Calculated properties

V_O with added S near the a-HfO2/a-In2O3 interface, a-HfO2 side of interface 1, d = 0.0 Å by HSE06 (remark: one site in one model; its depth differs with its charge; this method missed its lab check) => isotropic part of the 17O hyperfine tensor at the atom with the largest spin, charge state +3 -79.4 MHz
diffusion of the pair of substitutional Cl and a vacancy on Al sites along the coincidence interface of Al3Sc(111) with Ta-terminated WC-type TaN(0001), 1:4 supercell match, relative rotation 0°, with the strain (-1.6% and -1.6%) applied to TaN by RPBE (remark: the same calculation in r2SCAN missed its lab check; an idealized interface) => segregation energy of the defect from the Al3Sc lattice interior (negative = trapped at the boundary) 0.14 eV
clean AlN(0001)-2×2 with Al adatoms, reaction AsH3(g) → AsH2* + H* (dissociative adsorption; AsH2 goes to the Al rest atom and H to the Al adatom) at an adatom and the nearest rest atom (bare Al and bare Al), 1.00 nm² cell by HSE06-D3(BJ)//r²SCAN+rVV10 (remark: not checked against measurements) => reactant E_ad (negative for exothermic adsorption) -1.46 eV, reaction energy from separated reactants to product at the most stable site found -2.12 eV
hexagonal boron nitride, silicon substituting for boron complexed with oxygen substituting for nitrogen, at the measured lattice, charge -1, spin 1/2, about C1 symmetry, nucleus: N with 3 B at 1.42 to 1.52 Å, 3.12 Å from the atom with the most spin by DD-PBE0 on HSE06 geometries (remark: this charge is never the stable one) => isotropic hyperfine parameter A_iso of ¹⁴N 9.70 MHz, ¹⁴N anisotropic hyperfine constant b (A∥ = a + 2b) 1.29 MHz, C_Q(¹⁴N) -0.64 MHz, net spin within the atom's Voronoi cell 0.028 electrons
theta-alumina, interstitial hydrogen complexed with a missing aluminum atom, charge +1, spin 3/2, on the Al site with 4 O at a mean 1.77 Å, about Cs symmetry, nucleus: Al with 6 O at 1.85 to 2.01 Å, 1.91 Å from the atom with the most spin, mean of 2 alike by r²SCAN on HSE06 geometries (remark: the isotropic part lacks core polarization) => a_iso(²⁷Al) -8.06 MHz, ²⁷Al anisotropic hyperfine constant b (A∥ = a + 2b) 0.36 MHz
amorphous InZnO_x (In/Zn = 2/1), O atom (bonded to 3 In and 1 Zn at 1.92 to 2.64 Å), non-defective cell, melt-quench realization 3 by LAK on r²SCAN geometries (remark: such values missed their lab check; a learned potential made the glass) => nuclear quadrupole coupling constant C_Q of ¹⁷O 2.28 MHz
β-ZrF4(100) with one ZrF4 adunit, ligand transfer F* + TiCl4 → Cl* + TiFCl3, which hands Cl to the added Zr atom (originally bonded to 6 F; already with 2 Cl in place of as many F), 1.54 nm² surface cell by ωB97M-V//r²SCAN+rVV10 (remark: not checked against measurements; other bonds change too) => ΔE_r from isolated reactants to desorbed products 0.11 eV, E_des of the gaseous product 0.42 eV
diamond-cubic germanium in Fd-3m, no. 227, substitutional sulfur complexed with substitutional bismuth, spin magnetic moments of 1 and 0 μB in charge states 0 and -1, respectively by DD-r²SCAN (remark: it has rearranged away from the named sites; one charge is never the lowest (negative U)) => acceptor level (0/−1) above E_v 0.65 eV, acceptor level (0/−1) below E_c 0.06 eV
gaseous SbFBr2, name: dibromofluoroantimony by binary-encounter-Bethe (BEB) theory on G0W0 levels//ωB97X-D3(BJ) (remark: not checked against measurements) => total electron impact ionisation cross-section at 12 eV 0.550 Å², total electron impact ionisation cross-section at 15 eV 2.59 Å², total electron impact ionisation cross-section at 20 eV 5.87 Å², total electron impact ionisation cross-section at 30 eV 10.0 Å², total electron impact ionisation cross-section at 50 eV 13.0 Å², total electron impact ionisation cross-section at 70 eV 13.4 Å²
amorphous GaZnO_x (Ga/Zn = 1/5), O atom (bonded to 1 Ga and 2 Zn; 3.37 Å from the defect) at an O vacancy (charge 0; the missing O was bonded to 1 Ga and 2 Zn; nearest metals Ga at 1.5 Å, Zn at 1.5 Å, Zn at 1.8 Å, Ga at 3.1 Å and Zn at 3.2 Å) by r2SCAN (remark: not checked against measurements; a learned potential made the glass; with the core hole its sign may differ) => O 1s binding energy shift in the initial-state approximation, relative to the O mean in the pristine film -0.09 eV, ΔE_B(O 1s, initial state) with respect to the same site in the defect-free cell 0.01 eV
GeH4/Si(111):Cl, with each top-layer Si bonded to a single Cl, adsorbed as the whole molecule, 0.87 per square nanometre by RPBE-D3//r²SCAN+rVV10 (remark: not checked against measurements) => adsorption energy (negative if bound) -0.15 eV
cubic Ir (iridium) in Fm-3m, no. 225, randomly distributed S_Ir substitutional defects, 12.0 for every 100 atomic sites of the perfect crystal by r²SCAN on PBEsol geometries (remark: many defects may have changed form on relaxing; not fully relaxed) => N(E_F) 0.83 states/(eV atom)
Co segregated to the coincidence interface between Cu(111) and Al-terminated wurtzite AlN(0001), one solute atom per 0.72 nm², with AlN strained -2.2% and -2.2% to fit a 13:9 surface-cell match at 13.9° rotation by r2SCAN (remark: not checked against measurements; an idealized interface, with no sites tried inside the AlN; the host has moments that may be an artifact; the conductor would break within itself first; includes a transfer of charge that parted faces wouldn't have) => fracture-surface segregation energy of a solute from a substitutional site in bulk Cu to the AlN fracture surface, negative if bound 0.51 eV
Pt growth on the Pt(111) surface by thermal ALD with Pt(acac)2/O2/CH3OH cycles, doses: 10 Pa for 2 s then 100 Pa for 10 s then 100 Pa for 10 s, with 5 s purges, acac: acetylacetonate by a mean-field microkinetic model on rev-vdW-DF2 (worse than guessing on published processes) (remark: this model missed its lab check; depends on steps whose barriers are unknown; the model has no sink for the precursor's carbon, so any that stays limits growth; self-limited growth) => net growth per cycle (GPC) of Pt at 300 °C 1.7 atoms/nm², net growth per cycle (GPC) of Pt at 400 °C 0.97 atoms/nm²
Gd-doped polar orthorhombic HfO2 (Pca2₁) with Gd on 12.5% of cation sites and charge-compensating vacancies on 3.12% of O sites, +2% biaxially strained (001) film, disorder represented by a single Hf28Gd4O62 SQS, concerted polarization flip via Pbcm as the oxygens pass between cations from one side of their plane to the other by LDA (remark: the same calculation in r2SCAN+rVV10 missed its lab check; real films switch at far lower fields) => intrinsic coercive field from max. dE/dP along the path, forward switching 18.6 MV/cm, ideal coercive field from the steepest point of the switching energy profile, backward 27.7 MV/cm
orthorhombic Al6Re in Cmcm, no. 63, 0.2 at.% Re-rich by PBEsol + dilute-defect thermodynamics (remark: the same calculation in r2SCAN missed its lab check on diffusion in compounds; a lower path may exist; may depend on the cell's size) => Q_2V,eff (∥ a, 300 °C), E_f,2V + E_m,2V 6.79 eV
fluorinated rutile SnO2(110) surface with F coverage of 9.3 nm⁻², reaction Sn* + F* + HBr(g) → SnBr* + HF(g) at a top Sn atom (originally bonded to 5 O and 1 F), 1.29 nm² surface cell by HSE06-D3(BJ)//r²SCAN+rVV10 (remark: not checked against measurements; sensitive to the slab's thickness) => energy of reaction for ligand uptake -0.58 eV
substitutional H on an O site in amorphous indium tin oxide (In/Sn = 1/1), averaged over sites, Fermi level at E_C, chemical potentials from ½O2 and ½H2 by HSE06 (relaxed in HSE06) (remark: a learned potential made the glass; not checked against measurements) => formation energy of the defect in the +1 charge state 2.69 eV
bcc Mo(110) / ThSi2-type LaSi2(100) junction, layers listed bottom to top, 26:3 commensurate supercell, up to 1.4% strain, close-packed directions misaligned by 7° between successive crystals by r2SCAN (remark: an idealized interface; a layer is distorted or partly rebuilt; a lower structure may exist) => net charge per unit area of the bottom Mo from Bader analysis 0.5 e/nm², net Bader charge per area σ_Bader of the upper LaSi2 -0.5 e/nm²
pristine (0001) facet of Co, ordered monolayer of the carboxylic acid C7H5F9O2 (R-COOH → RCOO* + ½ H2, R = 1H,1H,2H,2H-perfluorohexyl), 3.81 molecules/nm², 2 per cell by optB88-vdW on rev-vdW-DF2 geometries (remark: not checked against measurements; noisy by about 0.05 eV) => bare-surface work function Φ_0 5.23 eV
TiSi in Pnma, Ar migration by the interstitial mechanism, in the fastest direction, along [010] by RPBE + harmonic transition-state theory on rescaled r²SCAN geometries and vibrations (remark: not checked against measurements; the small cell strains the interstitial, raising its energy; the small cell strains the saddle, raising its energy; the barrier for three-dimensional diffusion is at rougher settings; one hop wasn't confirmed by a DFT saddle, so a barrier may be higher; most of the impurity would be trapped at vacancies, so a measured diffusivity would be lower) => common logarithm of the diffusion constant in m² s⁻¹ at 100 °C -23.8, common logarithm of the diffusion constant in m² s⁻¹ at 400 °C -16.0, common logarithm of the diffusion constant in m² s⁻¹ at 800 °C -12.4, diffusion E_a (local Arrhenius slope, 400 °C) 1.30 eV, common logarithm of the diffusion frequency factor D₀ in m²/s at 400 °C -6.3
o-hafnium oxide in Pca2_1, no. 29, yttrium substituting for hafnium complexed with titanium substituting for hafnium, q = 0, S = 1/2, approximately C1 symmetry by r²SCAN on HSE06 geometries (remark: a lower, rearranged state exists; the electron may be partly the host's own) => net unpaired spin on all hafnium atoms combined -0.02 electrons, net unpaired spin on all oxygen atoms combined 1.05 electrons, net unpaired spin on all titanium atoms combined -0.03 electrons, net unpaired spin on all yttrium atoms combined 0.00 electrons
gas-phase reaction Mo(cyclo[CH2CHCHCHCHCHCH])(CO)2 + Si(CH3)(OSiH3)3 → Mo(cyclo[CH2CHCHCHCHCHCH])(Si(OSiH3)3)(CH3)(CO)2, second reactant: a molecular model of a methyl; surface modeled: a low-k organosilicate by transition-state theory with Eckart tunneling on PBE0-D3(BJ)//ωB97X-D3(BJ) (remark: not checked against measurements) => log10 of the bimolecular rate constant in cm³/(molecule·s) at 100 °C (high-pressure limit) -20.0, log10 of the bimolecular rate constant in cm³/(molecule·s) at 200 °C (high-pressure limit) -19.5, log10 of the bimolecular rate constant in cm³/(molecule·s) at 300 °C (high-pressure limit) -19.1, log10 of the bimolecular rate constant in cm³/(molecule·s) at 400 °C (high-pressure limit) -18.9
Ga-vacancy defect near the interface of a pseudomorphically strained Al0.25Ga0.75N epilayer on GaN(0001), d = 1.0 Å into Al0.25Ga0.75N from interface 2, (000-1) N-face of GaN abutting Al0.25Ga0.75N, NN: 4 N by HSE06 (remark: one site in one model; this method missed its lab check) => vertical charge transition level above the GaN VBM (charge -1 → -2) 2.39 eV, structural relaxation energy after vertical charging, q = -1 to q = -2 0.64 eV, vertical charge transition level above the GaN VBM (charge -2 → -1) 1.22 eV, structural relaxation energy after vertical charging, q = -2 to q = -1 0.53 eV, 1D configuration coordinate offset ΔQ, charge states -1/-2 1.6 amu^½ Å